LC-ωPBE-D3(BJ)/SMD//B3LYP-D4 gives H3O⁺-mediated Si–O bond hydrolysis in SiF3–OSi(OH)2F (SiO2 cluster model) in aqueous solution (3 extra explicit H2O, [etchant] = 1 M, associative pathway) (remark: this method missed its lab check; the change with temperature is unreliable; probably too high, as the hydronium must stay beside the bond) a decadic logarithm of the Eyring–Polanyi rate per bond in s⁻¹ at 80 °C with etchant at 1 mol dm⁻³ of 0.3 and a decadic logarithm of the Eyring–Polanyi rate per bond in s⁻¹ at 160 °C with etchant at 1 mol dm⁻³ of 0.6.
PBE0-D3(BJ)/SMD//B3LYP-D4 predicts that the aqueous oxidation of the Si-Si bond of SiH2(SiH3)-SiH3 (a cluster model of silicon) by Br2 (3 further explicit waters, etchant at 1 mol/L, one-step oxidation) (remark: this method missed its lab check; the change with temperature is unreliable; a lower path may exist) has a decadic logarithm of the Eyring–Polanyi rate per bond in s⁻¹ at 80 °C with etchant at 1 mol dm⁻³ of 2.4.
ωB97M-V/C-PCM//B3LYP-D4 predicts that the oxidation of the Si-Si bond in the silicon cluster model Si(OH)3-SiH3 by aqueous H2O2/HF (1 mol dm⁻³ preassociated etchant, 3 further water molecules treated explicitly, oxidation in more than one elementary step) (remark: this method missed its lab check; the change with temperature is unreliable) has a log10 of the per-bond transition state theory rate in s⁻¹ at 80 °C with 1 M preformed etchant complex of -3.3.
LC-ωPBE-D3(BJ)/SMD//B3LYP-D4 predicts that the aqueous cleavage of the Ti-N bond of Ti(OOH)(OH)2-NHTi(OH)3 (a cluster model of titanium nitride in peroxide) by water (3 further explicit waters, in pure water, hydrolysis) (remark: this method missed its lab check; the change with temperature is unreliable; the metal has fewer neighbors than in many solids, so may react far more easily than its film; the metal may hold too few waters; ωB97M-V's barriers on metals are below measured ones; forms with a further bridge, which can be much lower, were left out) has a log10 of the per-bond transition state theory rate in s⁻¹ at 80 °C in pure H2O of 8.4 and a log10 of the per-bond transition state theory rate in s⁻¹ at 160 °C in pure H2O of 7.6.
LC-ωPBE-D3(BJ)/SMD//B3LYP-D4 gives the aqueous cleavage of the Si-O bond of Si(CH(CH3)2)(OH)2-OSiH3 (a cluster model of a low-k film or a silane's monolayer) by HF (3 extra explicit H2O, [etchant] = 1 M, associative pathway) (remark: this method missed its lab check; the change with temperature is unreliable) a decadic logarithm of the Eyring–Polanyi rate per bond in s⁻¹ at 80 °C with etchant at 1 mol dm⁻³ of 0.8.
r2SCAN-D4/SMD//B3LYP-D4 predicts that Si–Si bond breaking by HF attack on Si(OH)3-SiH3 in water (cluster model for Si) (4 extra explicit H2O, [etchant] = 1 M, associative pathway) (remark: this method missed its lab check; the change with temperature is unreliable) has a decadic logarithm of the Eyring–Polanyi rate per bond in s⁻¹ at 80 °C with etchant at 1 mol dm⁻³ of 1.9.
ωB97M-V/C-PCM//B3LYP-D4 gives the aqueous reaction Si(NHSiH3)(OH)2-NHSiH3 + HF2⁻ (Si–N scission, SiN_x cluster model) (3 extra explicit H2O, [etchant] = 1 M, associative pathway) (remark: this method missed its lab check; the change with temperature is unreliable; ωB97M-V's Si-N barriers are far below those from measured etch rates) a decadic logarithm of the Eyring–Polanyi rate per bond in s⁻¹ at 80 °C with etchant at 1 mol dm⁻³ of 1.9.
r2SCAN-D4/SMD//B3LYP-D4 predicts that aqueous-phase Si–N bond scission by HF + H3O⁺ in the SiCN model cluster Si(CH3)(NH2)2-NHSiH3 (microsolvated by 3 additional H2O, c(preassociated etchant) = 1 mol/L, associative path) (remark: this method missed its lab check; the change with temperature is unreliable; probably overstates the barrier, as another protonated group would leave first; another path, with a much lower barrier, may be taken instead; ωB97M-V's Si-N barriers are far below those from measured etch rates) has a log10 of the per-bond transition state theory rate in s⁻¹ at 80 °C with 1 M preformed etchant complex of 6.6.
r2SCAN-D4/SMD//B3LYP-D4 gives the wet-etch reaction in which liquid water breaks the Si-Si bond of silicon modeled as a SiH2(SiH3)-SiH3 cluster (+3 explicit H2O, pure H2O, direct, no adduct) (remark: this method missed its lab check; the change with temperature is unreliable) a log10 of the per-bond transition state theory rate in s⁻¹ at 80 °C in pure H2O of -6.8 and a log10 of the per-bond transition state theory rate in s⁻¹ at 160 °C in pure H2O of -4.6.
PBE0-D3(BJ)/SMD//B3LYP-D4 predicts that H3O⁺-mediated hydrolysis of the Si–N bond of the SiO_xN_y model cluster Si(OSiH3)2(NH2)-NHSiH3 in water (3 extra explicit H2O, [etchant] = 1 M, associative pathway) (remark: this method missed its lab check; the change with temperature is unreliable; ωB97M-V's Si-N barriers are far below those from measured etch rates) has a decadic logarithm of the Eyring–Polanyi rate per bond in s⁻¹ at 80 °C with etchant at 1 mol dm⁻³ of 6.9 and a decadic logarithm of the Eyring–Polanyi rate per bond in s⁻¹ at 160 °C with etchant at 1 mol dm⁻³ of 6.1.
r2SCAN-D4/SMD//B3LYP-D4 gives Si-N bond breaking in silicon nitride (modeled by the cluster Si(OH)3-NHSiH3) by an aqueous etchant of HF plus HCl (microsolvated by 3 additional H2O, c(preassociated etchant) = 1 mol/L, associative path) (remark: this method missed its lab check; the change with temperature is unreliable; ωB97M-V's Si-N barriers are far below those from measured etch rates) a log10 of the per-bond transition state theory rate in s⁻¹ at 80 °C with 1 M preformed etchant complex of 8.1.
ωB97M-V/C-PCM//B3LYP-D4 predicts that the aqueous-phase Si-O bond-breaking reaction between the OH⁻ anion and Si(OCH3)2(CH2CH2CH3)-OCH3 (3 extra explicit H2O, [etchant] = 1 M, associative pathway) (remark: this method missed its lab check; the change with temperature is unreliable) has a decadic logarithm of the Eyring–Polanyi rate per bond in s⁻¹ at 80 °C with etchant at 1 mol dm⁻³ of -1.0.